Relaxed structures from a DFT study of SiH2I adsorbed on Si-terminated tetragonal WSi2(112) precovered with 4.8 CH3 per nm²

They can include metastable forms and reference structures, such as a clean host or a free molecule. Learned potentials proposed many of the starting structures, and made any amorphous part.

A slab (C6H20ISi61W24), relaxed in rev-vdW-DF2 with the first 48 atoms held:
112
Lattice="12.8777 0 0 -3.2607 9.6582 0 0 0 25" pbc="T T F"
Si 3.079 3.092 6
Si 9.518 3.092 6
Si -0.154 6.311 6
Si 6.285 6.311 6
Si 3.051 9.531 6
Si 9.49 9.531 6
Si 5.51 2.3 6.67
Si 11.949 2.3 6.67
Si 2.276 5.519 6.67
Si 8.715 5.519 6.67
Si -0.957 8.739 6.67
Si 5.482 8.739 6.67
W 1.479 1.485 7.322
W 7.918 1.485 7.322
W 4.685 4.705 7.322
W 11.124 4.705 7.322
W 1.451 7.924 7.322
W 7.89 7.924 7.322
Si 3.887 0.671 7.973
Si 10.326 0.671 7.973
Si 0.654 3.89 7.973
Si 7.093 3.89 7.973
Si 3.86 7.109 7.973
Si 10.299 7.109 7.973
Si 3.085 3.098 8.643
Si 9.524 3.098 8.643
Si -0.148 6.317 8.643
Si 6.29 6.317 8.643
Si 3.057 9.537 8.643
Si 9.496 9.537 8.643
W 5.493 2.283 9.294
W 11.932 2.283 9.294
W 2.26 5.503 9.294
W 8.699 5.503 9.294
W -0.973 8.722 9.294
W 5.465 8.722 9.294
Si 1.462 1.468 9.946
Si 7.901 1.468 9.946
Si 4.668 4.688 9.946
Si 11.107 4.688 9.946
Si 1.435 7.907 9.946
Si 7.874 7.907 9.946
Si 3.893 0.676 10.616
Si 10.332 0.676 10.616
Si 0.66 3.896 10.616
Si 7.099 3.896 10.616
Si 3.866 7.115 10.616
Si 10.304 7.115 10.616
W 3.082 3.085 11.255
W 9.525 3.096 11.262
W -0.145 6.317 11.268
W 6.285 6.317 11.252
W 3.052 9.544 11.296
W 9.494 9.539 11.253
Si 11.952 2.299 11.883
Si 2.287 5.531 11.895
Si 8.711 5.523 11.879
Si -0.958 8.731 11.905
Si 5.48 8.73 11.894
Si 5.47 2.294 12.042
Si 7.958 1.473 12.604
Si 1.431 1.464 12.785
Si 4.68 4.675 12.816
Si 11.115 4.696 12.772
Si 1.437 7.893 12.816
Si 7.856 7.882 12.775
W 10.348 0.682 13.14
W 0.675 3.906 13.136
W 10.303 7.125 13.115
W 3.843 0.645 13.216
W 7.176 3.92 13.152
W 3.883 7.159 13.161
Si 3.048 3.077 13.837
Si 9.551 3.062 13.844
Si 9.431 9.49 13.841
Si 6.27 6.233 13.857
Si -0.188 6.266 13.875
Si 3.041 9.562 13.92
Si 12.023 2.327 14.506
Si 2.421 5.473 14.525
Si 8.84 5.537 14.504
Si 5.73 8.614 14.532
Si -1.075 8.775 14.55
Si 6.911 2.17 14.919
Si 4.199 1.236 15.598
H 5.373 2.313 15.774
C 12.053 2.294 16.407
C 2.421 5.357 16.42
C 8.849 5.583 16.405
C 5.847 8.466 16.426
C -1.433 8.617 16.421
H 8.898 2.207 16.487
H -2.442 8.191 16.52
H 3.222 1.88 16.551
C 7.81 2.094 16.596
H 0.199 2.064 16.745
H 8.73 6.627 16.734
H 6.731 7.85 16.659
H 11.364 1.542 16.82
H -1.093 3.288 16.799
H 1.81 4.511 16.768
H 8.048 4.979 16.85
H 3.457 5.223 16.771
H 9.823 5.228 16.78
H 2.032 6.293 16.848
H 4.955 7.977 16.843
H -0.715 7.942 16.907
H 5.98 9.444 16.904
H -1.401 9.582 16.949
H 7.588 1.175 17.149
H 7.434 2.943 17.188
I 1.959 9.236 17.321

A slab (C6H20ISi61W24), relaxed in rev-vdW-DF2 with the first 48 atoms held:
112
Lattice="12.8777 0 0 -3.2607 9.6582 0 0 0 25" pbc="T T F"
Si 3.079 3.092 6
Si 9.518 3.092 6
Si -0.154 6.311 6
Si 6.285 6.311 6
Si 3.051 9.531 6
Si 9.49 9.531 6
Si 5.51 2.3 6.67
Si 11.949 2.3 6.67
Si 2.276 5.519 6.67
Si 8.715 5.519 6.67
Si -0.957 8.739 6.67
Si 5.482 8.739 6.67
W 1.479 1.485 7.322
W 7.918 1.485 7.322
W 4.685 4.705 7.322
W 11.124 4.705 7.322
W 1.451 7.924 7.322
W 7.89 7.924 7.322
Si 3.887 0.671 7.973
Si 10.326 0.671 7.973
Si 0.654 3.89 7.973
Si 7.093 3.89 7.973
Si 3.86 7.109 7.973
Si 10.299 7.109 7.973
Si 3.085 3.098 8.643
Si 9.524 3.098 8.643
Si -0.148 6.317 8.643
Si 6.29 6.317 8.643
Si 3.057 9.537 8.643
Si 9.496 9.537 8.643
W 5.493 2.283 9.294
W 11.932 2.283 9.294
W 2.26 5.503 9.294
W 8.699 5.503 9.294
W -0.973 8.722 9.294
W 5.465 8.722 9.294
Si 1.462 1.468 9.946
Si 7.901 1.468 9.946
Si 4.668 4.688 9.946
Si 11.107 4.688 9.946
Si 1.435 7.907 9.946
Si 7.874 7.907 9.946
Si 3.893 0.676 10.616
Si 10.332 0.676 10.616
Si 0.66 3.896 10.616
Si 7.099 3.896 10.616
Si 3.866 7.115 10.616
Si 10.304 7.115 10.616
W 3.047 9.537 11.25
W 3.096 3.099 11.266
W 9.529 3.073 11.262
W -0.143 6.32 11.252
W 6.292 6.318 11.264
W 9.48 9.541 11.281
Si 5.512 2.303 11.908
Si 11.935 2.293 11.905
Si 2.288 5.506 11.893
Si 8.689 5.5 11.923
Si -0.945 8.734 11.889
Si 5.396 8.811 11.855
Si 8.028 7.865 12.592
Si 4.708 4.716 12.711
Si 7.865 1.444 12.83
Si 1.463 1.454 12.806
Si 11.122 4.673 12.774
Si 1.42 7.89 12.766
W 3.902 0.679 13.133
W 0.681 3.907 13.113
W 10.354 7.119 13.142
W 7.12 3.9 13.167
W 3.851 7.102 13.156
W 10.346 0.71 13.273
Si 9.51 3.073 13.826
Si 3.068 3.059 13.86
Si -0.183 6.258 13.855
Si 2.997 9.422 13.888
Si 9.496 9.452 13.909
Si 6.115 8.01 13.97
Si -0.607 2.203 14.517
Si 5.683 2.158 14.534
Si 8.999 5.391 14.546
Si 2.215 5.611 14.519
Si -0.863 8.766 14.525
Si 5.975 5.723 14.585
Si 9.501 0.71 15.696
H 8.082 0.293 15.96
C 5.64 2.042 16.442
C -0.423 2.402 16.395
C 9.171 5.281 16.435
C 5.528 5.547 16.418
C 2.064 5.622 16.422
C -0.885 8.727 16.423
H 9.638 1.96 16.527
H 4.846 4.695 16.533
H 0.655 2.548 16.579
H -0.943 3.321 16.711
H 10.248 5.213 16.66
H 1.034 5.371 16.716
H 2.164 0.08 16.807
H 5.614 0.986 16.75
H 4.736 2.532 16.832
H 5.04 6.453 16.8
H 2.321 6.619 16.814
H -1.645 8.032 16.811
H 0.109 8.426 16.792
H 6.523 2.522 16.888
H 8.663 4.399 16.852
H 2.741 4.89 16.884
H 8.785 6.193 16.913
H 12.097 1.557 16.998
H 6.426 5.348 17.02
I 7.413 8.721 17.289

A slab (C6H18Si60W24), relaxed in rev-vdW-DF2 with the first 48 atoms held:
108
Lattice="12.8777 0 0 -3.2607 9.6582 0 0 0 25" pbc="T T F"
Si 3.079 3.092 6
Si 9.518 3.092 6
Si -0.154 6.311 6
Si 6.285 6.311 6
Si 3.051 9.531 6
Si 9.49 9.531 6
Si 5.51 2.3 6.67
Si 11.949 2.3 6.67
Si 2.276 5.519 6.67
Si 8.715 5.519 6.67
Si -0.957 8.739 6.67
Si 5.482 8.739 6.67
W 1.479 1.485 7.322
W 7.918 1.485 7.322
W 4.685 4.705 7.322
W 11.124 4.705 7.322
W 1.451 7.924 7.322
W 7.89 7.924 7.322
Si 3.887 0.671 7.973
Si 10.326 0.671 7.973
Si 0.654 3.89 7.973
Si 7.093 3.89 7.973
Si 3.86 7.109 7.973
Si 10.299 7.109 7.973
Si 3.085 3.098 8.643
Si 9.524 3.098 8.643
Si -0.148 6.317 8.643
Si 6.29 6.317 8.643
Si 3.057 9.537 8.643
Si 9.496 9.537 8.643
W 5.493 2.283 9.294
W 11.932 2.283 9.294
W 2.26 5.503 9.294
W 8.699 5.503 9.294
W -0.973 8.722 9.294
W 5.465 8.722 9.294
Si 1.462 1.468 9.946
Si 7.901 1.468 9.946
Si 4.668 4.688 9.946
Si 11.107 4.688 9.946
Si 1.435 7.907 9.946
Si 7.874 7.907 9.946
Si 3.893 0.676 10.616
Si 10.332 0.676 10.616
Si 0.66 3.896 10.616
Si 7.099 3.896 10.616
Si 3.866 7.115 10.616
Si 10.304 7.115 10.616
W 3.086 3.1 11.259
W 9.525 3.1 11.259
W -0.147 6.319 11.259
W 6.291 6.319 11.259
W 3.058 9.539 11.259
W 9.497 9.539 11.259
Si 5.509 2.301 11.888
Si 11.948 2.301 11.888
Si 2.276 5.52 11.888
Si 8.715 5.52 11.888
Si -0.957 8.74 11.888
Si 5.482 8.74 11.888
Si 1.454 1.462 12.794
Si 7.893 1.462 12.793
Si 4.66 4.681 12.794
Si 11.099 4.682 12.794
Si 1.426 7.901 12.794
Si 7.865 7.901 12.793
W 3.906 0.69 13.139
W 10.345 0.69 13.139
W 0.673 3.91 13.139
W 7.112 3.91 13.139
W 3.879 7.129 13.139
W 10.318 7.129 13.139
Si 3.046 3.059 13.871
Si 9.484 3.059 13.871
Si -0.188 6.278 13.871
Si 6.251 6.279 13.871
Si 3.018 9.498 13.871
Si 9.457 9.498 13.872
Si 5.556 2.344 14.509
Si 11.99 2.349 14.509
Si 2.321 5.566 14.509
Si 8.757 5.569 14.509
Si -0.913 8.786 14.509
Si 5.525 8.787 14.509
C 5.55 2.335 16.412
C 11.981 2.34 16.412
C 2.313 5.558 16.412
C 8.746 5.559 16.412
C -0.919 8.777 16.412
C 5.514 8.778 16.412
H 2.097 0.128 16.781
H 8.526 0.129 16.779
H 4.839 1.6 16.817
H 11.254 1.62 16.815
H 0.11 2.083 16.78
H 6.563 2.099 16.777
H 5.283 3.339 16.78
H 11.734 3.349 16.78
H 1.591 4.834 16.817
H 8.015 4.842 16.815
H 3.322 5.306 16.778
H 9.751 5.298 16.78
H 2.062 6.566 16.78
H 8.503 6.569 16.78
H -1.646 8.058 16.817
H 4.788 8.057 16.815
H 0.088 8.518 16.777
H 6.521 8.523 16.781
